First-principles data

Crystal; Case; Functional; Length of its H-F bond to the surface or its ligands (before the kick) [Å]; Bader effective charge of the struck hydrogen atom before momentum transfer [e]; Mean Bader charge on the bonded F neighbors before the kick [e]
NH2/NH-covered β-Si3N4(0001) (6.0/6.0 per nm²) after addition of HF at 1.3 per nm²; recoil ejection of H from the surface, kick along the outward normal to the H atom and not to its ligands, which has 1 H-F bond to the surface or its ligands and lies 1.54 Å below the highest atom, 1.50 nm² cell at 0 K; r²SCAN; 1.07; 0.67; -0.81